Computed values

hybrid DFT (HSE06) run on Ir8Co (I4/mmm) finished: DOS within ~0.2 eV of E_F = 0.741 states/eV per atom
r2SCAN-L run on Pt2CoZr (I4/mmm) finished: DOS within ~0.2 eV of E_F = 0.484 states/eV per atom, mean carrier speed at the Fermi energy = 4.014 10⁵ m/s, spin polarisation near the Fermi level = -23.63 %, maximum atom-resolved spin moment = 1.645 μB
HISS run on Ta2BSe2 (R-3m), isolated sheet, 1L finished: DOS within ~0.2 eV of E_F = 0.235 states/eV per atom
DFT (r2SCAN) run on Y2ScRh3 (Cmmm) (remark: doubtful) finished: DOS within ~0.2 eV of E_F = 0.373 states/eV per atom
DFT (LDA) run on PtCo, (001) thin film, film thickness ~7 Å finished: DOS within ~0.2 eV of E_F = 1.306 states/eV per atom, spin polarisation near the Fermi level = -42.82 %, maximum atom-resolved spin moment = 1.747 μB
hybrid DFT (HSE06) run on LaYNi4Sn2 (P-6m2), (11-20) surface, 10.9 Å film finished: DOS within ~0.2 eV of E_F = 0.586 states/eV per atom
DFT (PBEsol) run on AuAg4 (R-3m), (10-11) surface, 9.9 Å film finished: DOS within ~0.2 eV of E_F = 0.259 states/eV per atom
r2SCAN+rVV10 run on InZnCa (P-62m), (10-10) surface, slab thickness = 12.6 Å finished: DOS within ~0.2 eV of E_F = 0.483 states/eV per atom
DFT (PBEsol) run on Nb2Cu, (101) film, about 8 Å thick, with Li for the outermost Cu finished: DOS within ~0.2 eV of E_F = 0.971 states/eV per atom
hybrid DFT (HSE06) run on CaY4Rh5 (P4/mmm), (110) surface, 7.2 Å film finished: DOS within ~0.2 eV of E_F = 0.557 states/eV per atom
DFT (PBEsol) run on Cu2Ba3Si4 (C2/m) finished: DOS within ~0.2 eV of E_F = 0.619 states/eV per atom, Hill shear modulus = 31.19 GPa, polycrystalline Young's modulus (Hill) = 79.16 GPa, Poisson's ratio (Hill) = 0.269, polycrystalline longitudinal elastic wave velocity v_l = 4.467 km s⁻¹, shear sound speed (polycrystalline) = 2.510 km s⁻¹
DFT (r2SCAN) run on Zr4N5 (C2/m), (001) surface, 13.6 Å film finished: DOS within ~0.2 eV of E_F = 0.212 states/eV per atom